| crystal | space group | method | result |
|---|---|---|---|
| monoclinic Fe2(C2O4)(HPO4)2·4H2O | P21/c, monoclinic | hybrid DFT (HSE06) | computed electronic band gap 4.11 eV |
| Y2GeTaN5 | Cmc21 | r²SCAN + SOC | magnitude of the valence-band spin splitting 4 meV; valence-band linear Rashba/Dresselhaus spin-splitting coefficient 0.10 eV Å; spin-orbit-induced spin splitting in the conduction band 0.00 meV |
| triclinic SrBi4Fe5O15 | P1, triclinic | r²SCAN+U shifted to the HSE06 gap | computed E_onset − Eg 0.11 eV; photon energy at which the direct absorption coefficient reaches 10 μm⁻¹ 1.80 eV; direct optical absorption coefficient α at λ = 589 nm 8.5 per μm; maximum theoretical PV efficiency for a 0.5-micrometer-thick absorber (direct absorption only) 29.0 % |
| hexagonal Nb2Mo2AlC3 | P63/mmc, hexagonal | DFT (r2SCAN) | bulk elastic modulus 236 GPa |
| rhombohedral Na2MgP2O7 | R32, rhombohedral | DFT (r2SCAN) | mean atomic volume 13.3 A^3/atom |
| tetragonal VCr4Mn5 | P4/mmm, tetragonal | DFT (r2SCAN) | mean Bader atomic volume of vanadium 12.1 Å3; mean Bader atomic volume of chromium 13.7 Å3; mean Bader atomic volume of manganese 14.6 Å3 |
| monoclinic NaV2SbO8 | C2/m, monoclinic | DFT (r2SCAN) | effective mass of electrons 2.60 m₀ |
| orthorhombic Cu2NiSn | Pmmn, orthorhombic | DFT (r2SCAN) | real part of the dielectric function at 633 nm -3.4; imaginary part of the relative permittivity at 633 nm 10 |
| monoclinic Y4PtAuSe2 | P2/m, monoclinic | r²SCAN+rVV10 | per-atom electron population of the occupied Se(4p) states 4.7; centroid of the occupied Se 4p PDOS (EF = 0) -4.25 eV |
| tetragonal AgBiMo2O8 | I-4, tetragonal | DFT (r2SCAN) | electron effective mass mn* (density of states) 6.1 m₀; conduction band effective density of states Nc at 300 K 3.8e+20 cm⁻³; energy separation between the two lowest conduction bands 0.50 eV; mh 10 m₀; valence band DOS mass 18 m₀; VB effective density of states at 300 K 2e+21 cm⁻³ |
| Sr12Ag6Al | Im-3 | DFT (r2SCAN) | Sr 4d projected DOS at the Fermi level (states/eV per Sr atom) 0.74; Ag 4d projected DOS at the Fermi level (states/eV per Ag atom) 0.020; Al 3p projected DOS at the Fermi level (states/eV per Al atom) 1.24 |
| orthorhombic Eu(NH3)2(BH4)2 | Pbcn, orthorhombic | r²SCAN+rVV10 | effective mass of electrons 0.70 m₀ |